First-principles data

According to SevenNet-l3i5 (machine-learned potential), HfSnTe4 (C2/m) (remark: doubtful: it includes the strain energy of another functional's geometry) has a formation enthalpy of -0.47 eV/atom.
According to PET-MAD-S 1.6 (machine-learned potential), Al1 O6 Sb2 Sc1 (R3m, no. 160) (+0.75% shear strain between [1-100] and [0001]) has an E(ε) − E(0) of 0.034 meV atom⁻¹ and a shear stress σs of 0.148 GPa.